SG4 predicts that rhombohedral intermetallic Ta2V3Mn in R-3m, No. 166 has a density of states within about 0.2 eV of the Fermi level of 0.458 states/eV per atom.